compound  case  theory  result
gaseous AlMe2(NSi2H6)⁺  doublet, cation of: (disilylamido)dimethylaluminium  ωB97X-D3(BJ)  Al-C distance (center to ligand) 1.925 Å; Al-N distance 1.915 Å; C-Al-C angle 141 degrees; C-Al-N angle 109 degrees
the gas-phase reaction Al(CH3CH(CH3)O)(CH3)2 + SiH(OSiH3)3 → AlH(CH3CH(CH3)O)(CH3) + Si(CH3)(OSiH3)3  second reactant: a molecular model of a hydride; surface modeled: silica  ωB97X-D3(BJ)  Al-C distance (reacting bond in the first reactant) 1.95 Å; Al-C Mayer bond order (reacting bond in the first reactant) 1.08; Hirshfeld charge on the Al in the first reactant 0.61 e; Si-H distance (reacting bond in the second reactant) 1.47 Å; Si-H Mayer bond order (reacting bond in the second reactant) 0.97; Hirshfeld charge on the Si at the reaction site in the second reactant 0.56 e